Computed values

ScSb2 (Pnma); r2SCAN meta-GGA; plasma energy ħω_p: 3.44 eV; root-mean-square Fermi velocity: 4.85 ×10⁵ m/s; ρ0λ product: 21.2 ×10⁻¹⁶ Ω m²; ħω_p,min: 2.31 eV; maximum Drude plasma frequency: 4.07 eV; ρλ along the most favorable axis: 15.4 ×10⁻¹⁶ Ω m²
PtIrRhNi (P4mm); r2SCAN meta-GGA; plasma energy ħω_p: 5.10 eV; root-mean-square Fermi velocity: 3.81 ×10⁵ m/s; ρ0λ product: 7.92 ×10⁻¹⁶ Ω m²; ħω_p,min: 3.74 eV; maximum Drude plasma frequency: 5.66 eV; ρλ along the most favorable axis: 6.56 ×10⁻¹⁶ Ω m²
Sn4Pd15Ta (P4/mmm); r2SCAN meta-GGA; plasma energy ħω_p: 1.99 eV; root-mean-square Fermi velocity: 4.30 ×10⁵ m/s; ρ0λ product: 55.6 ×10⁻¹⁶ Ω m²; ħω_p,min: 1.32 eV; maximum Drude plasma frequency: 2.25 eV; ρλ along the most favorable axis: 43.2 ×10⁻¹⁶ Ω m²
Cr3Mo3C (Fd-3m); r2SCAN meta-GGA; plasma energy ħω_p: 2.65 eV; root-mean-square Fermi velocity: 2.00 ×10⁵ m/s; ρ0λ product: 17.7 ×10⁻¹⁶ Ω m²; degree of transport spin polarisation: -45 %
Mg4BaGe2 (P42/mnm); r2SCAN meta-GGA; plasma energy ħω_p: 2.94 eV; root-mean-square Fermi velocity: 4.63 ×10⁵ m/s; ρ0λ product: 28.8 ×10⁻¹⁶ Ω m²; ħω_p,min: 2.57 eV; maximum Drude plasma frequency: 3.10 eV; ρλ along the most favorable axis: 27.5 ×10⁻¹⁶ Ω m²
La6ZrO12 (R-3); r2SCAN meta-GGA; plasma energy ħω_p: 0.58 eV; root-mean-square Fermi velocity: 0.83 ×10⁵ m/s; ρ0λ product: 132 ×10⁻¹⁶ Ω m²; ħω_p,min: 0.55 eV; maximum Drude plasma frequency: 0.63 eV; ρλ along the most favorable axis: 115 ×10⁻¹⁶ Ω m²
AgPt5Sc4 (P4/mmm); r2SCAN meta-GGA; plasma energy ħω_p: 5.33 eV; root-mean-square Fermi velocity: 7.24 ×10⁵ m/s; ρ0λ product: 12.9 ×10⁻¹⁶ Ω m²; ħω_p,min: 3.29 eV; maximum Drude plasma frequency: 6.09 eV; ρλ along the most favorable axis: 9.91 ×10⁻¹⁶ Ω m²
BiSrBaF2 (I4mm); r²SCAN+rVV10; plasma energy ħω_p: 4.07 eV; root-mean-square Fermi velocity: 10.1 ×10⁵ m/s; ρ0λ product: 29.7 ×10⁻¹⁶ Ω m²; ħω_p,min: 0.14 eV; maximum Drude plasma frequency: 4.99 eV; ρλ along the most favorable axis: 19.8 ×10⁻¹⁶ Ω m²
Mo2PuSi2C (P4/mmm); r2SCAN meta-GGA; plasma energy ħω_p: 2.46 eV; root-mean-square Fermi velocity: 3.31 ×10⁵ m/s; ρ0λ product: 28.3 ×10⁻¹⁶ Ω m²; ħω_p,min: 2.26 eV; maximum Drude plasma frequency: 2.82 eV; ρλ along the most favorable axis: 21.8 ×10⁻¹⁶ Ω m²
Co3Mn4 (R-3); r2SCAN meta-GGA; plasma energy ħω_p: 2.79 eV; root-mean-square Fermi velocity: 2.44 ×10⁵ m/s; ρ0λ product: 17.9 ×10⁻¹⁶ Ω m²; ħω_p,min: 2.62 eV; maximum Drude plasma frequency: 3.08 eV; ρλ along the most favorable axis: 15.6 ×10⁻¹⁶ Ω m²
Bi2Ti6N (P-3m1); r2SCAN meta-GGA; plasma energy ħω_p: 2.19 eV; root-mean-square Fermi velocity: 1.89 ×10⁵ m/s; ρ0λ product: 20.3 ×10⁻¹⁶ Ω m²; ħω_p,min: 2.05 eV; maximum Drude plasma frequency: 2.44 eV; ρλ along the most favorable axis: 17.2 ×10⁻¹⁶ Ω m²
La3Ca3Ge4 (Amm2); r2SCAN meta-GGA; plasma energy ħω_p: 1.58 eV; root-mean-square Fermi velocity: 2.67 ×10⁵ m/s; ρ0λ product: 54.0 ×10⁻¹⁶ Ω m²; ħω_p,min: 0.94 eV; maximum Drude plasma frequency: 1.98 eV; ρλ along the most favorable axis: 36.5 ×10⁻¹⁶ Ω m²
La4NiSn3 (Pmm2); r2SCAN meta-GGA; plasma energy ħω_p: 2.02 eV; root-mean-square Fermi velocity: 2.51 ×10⁵ m/s; ρ0λ product: 32.6 ×10⁻¹⁶ Ω m²; ħω_p,min: 1.35 eV; maximum Drude plasma frequency: 2.78 eV; ρλ along the most favorable axis: 18.1 ×10⁻¹⁶ Ω m²
Os2Th (Fd-3m); r2SCAN meta-GGA; plasma energy ħω_p: 2.74 eV; root-mean-square Fermi velocity: 2.52 ×10⁵ m/s; ρ0λ product: 18.8 ×10⁻¹⁶ Ω m²
Mg4Au5Al (P4/mmm); r2SCAN meta-GGA; plasma energy ħω_p: 7.86 eV; root-mean-square Fermi velocity: 12.4 ×10⁵ m/s; ρ0λ product: 10.2 ×10⁻¹⁶ Ω m²; ħω_p,min: 7.05 eV; maximum Drude plasma frequency: 8.23 eV; ρλ along the most favorable axis: 9.38 ×10⁻¹⁶ Ω m²
Ga2PdMg8 (C2/m); r2SCAN meta-GGA; plasma energy ħω_p: 4.97 eV; root-mean-square Fermi velocity: 7.91 ×10⁵ m/s; ρ0λ product: 16.8 ×10⁻¹⁶ Ω m²; ħω_p,min: 4.44 eV; maximum Drude plasma frequency: 5.33 eV; ρλ along the most favorable axis: 14.9 ×10⁻¹⁶ Ω m²